First-principles data

Q: What does r2SCAN give for a (110)-oriented surface of TiPd<sub>2</sub>Zn (No. 225)?
A: The electron work function is 4.42 eV.